DFT results

Task: estimate the r2SCAN ΔSCF result for Mg on Hf's site next to S on O's site in monoclinic HfO2 (P21/c) (charge 0, on the O site with 3 Hf at 2.04 to 2.14 Å, atom: S with 1 O at 1.70 Å, 3 Hf at 2.50 to 2.65 Å and 1 Mg at 2.66 Å, part of the defect) (remark: such values missed their lab check, which had only other elements).
Answer: S 2p core-level shift with respect to S_O in the 0 charge state 2.51 eV, S 2p initial-state CLS vs. S_O (q = 0) 2.43 eV and core-hole screening contribution to the S 2p binding-energy shift with respect to substitutional S_O with charge 0 0.08 eV